tetragonal BaO2, carriers: holes / PBEsol, with HSE06's band energies / full-matrix-element hole mobility along the axis where it is largest: 3 cm² V⁻¹ s⁻¹ / ab-plane hole mobility μh for tetragonal, trigonal or hexagonal symmetry: 1 cm² V⁻¹ s⁻¹ / μh along c (tetragonal, trigonal or hexagonal): 3 cm² V⁻¹ s⁻¹ / hole weighted mobility μw (mobility × DOS mass^(3/2)): 17 cm² V⁻¹ s⁻¹ / hole transport relaxation time τh: 3 fs / thermopower magnitude at a hole density of 10¹⁸ cm⁻³ from the same model: 660 uV/K
ordered In1.5Al0.5O3 (R3), carriers: holes / PBEsol, with HSE06's band energies / full-matrix-element hole mobility along the axis where it is largest: 7 cm² V⁻¹ s⁻¹ / ab-plane hole mobility μh for tetragonal, trigonal or hexagonal symmetry: 7 cm² V⁻¹ s⁻¹ / μh along c (tetragonal, trigonal or hexagonal): 4 cm² V⁻¹ s⁻¹ / hole weighted mobility μw (mobility × DOS mass^(3/2)): 220 cm² V⁻¹ s⁻¹ / hole transport relaxation time τh: 9 fs / thermopower magnitude at a hole density of 10¹⁸ cm⁻³ from the same model: 730 uV/K
ordered Sb2Se1.5S1.5 (P2_1/m) / PBEsol, with HSE06's band energies (remark: not converged) / full-matrix-element hole mobility along the axis where it is largest: 20 cm² V⁻¹ s⁻¹
cubic ZnTe, carriers: both / PBEsol, with HSE06's band energies / full-matrix-element hole mobility along the axis where it is largest: 140 cm² V⁻¹ s⁻¹ / hole weighted mobility μw (mobility × DOS mass^(3/2)): 90 cm² V⁻¹ s⁻¹ / hole transport relaxation time τh: 39 fs / thermopower magnitude at a hole density of 10¹⁸ cm⁻³ from the same model: 430 uV/K / ρ_acoustic/ρ_total for holes, to the nearest 5%: 10 % / HSE06 valence-band density-of-states mass: 0.75 m₀
MgAl2SiN4 (Pmn21), carriers: holes / PBEsol, with HSE06's band energies / full-matrix-element hole mobility along the axis where it is largest: 32 cm² V⁻¹ s⁻¹ / hole weighted mobility μw (mobility × DOS mass^(3/2)): 120 cm² V⁻¹ s⁻¹ / hole transport relaxation time τh: 22 fs / thermopower magnitude at a hole density of 10¹⁸ cm⁻³ from the same model: 590 uV/K / ρ_acoustic/ρ_total for holes, to the nearest 5%: 25 % / HSE06 valence-band density-of-states mass: 3.12 m₀
Al2CS (P-3m1), carriers: holes / PBEsol, with HSE06's band energies / full-matrix-element hole mobility along the axis where it is largest: 18 cm² V⁻¹ s⁻¹ / ab-plane hole mobility μh for tetragonal, trigonal or hexagonal symmetry: 18 cm² V⁻¹ s⁻¹ / μh along c (tetragonal, trigonal or hexagonal): 0.0 cm² V⁻¹ s⁻¹ / hole weighted mobility μw (mobility × DOS mass^(3/2)): 150 cm² V⁻¹ s⁻¹ / hole transport relaxation time τh: 15 fs / thermopower magnitude at a hole density of 10¹⁸ cm⁻³ from the same model: 620 uV/K
zinc-blende GaP, carriers: holes / PBEsol, with HSE06's band energies / full-matrix-element hole mobility along the axis where it is largest: 260 cm² V⁻¹ s⁻¹ / hole weighted mobility μw (mobility × DOS mass^(3/2)): 210 cm² V⁻¹ s⁻¹ / hole transport relaxation time τh: 72 fs / thermopower magnitude at a hole density of 10¹⁸ cm⁻³ from the same model: 430 uV/K / ρ_acoustic/ρ_total for holes, to the nearest 5%: 30 % / HSE06 valence-band density-of-states mass: 0.87 m₀
chalcopyrite ZnGeP2 (I-42d), carriers: holes / PBEsol, with HSE06's band energies / full-matrix-element hole mobility along the axis where it is largest: 550 cm² V⁻¹ s⁻¹ / ab-plane hole mobility μh for tetragonal, trigonal or hexagonal symmetry: 440 cm² V⁻¹ s⁻¹ / μh along c (tetragonal, trigonal or hexagonal): 550 cm² V⁻¹ s⁻¹ / hole weighted mobility μw (mobility × DOS mass^(3/2)): 160 cm² V⁻¹ s⁻¹ / hole transport relaxation time τh: 120 fs / thermopower magnitude at a hole density of 10¹⁸ cm⁻³ from the same model: 370 uV/K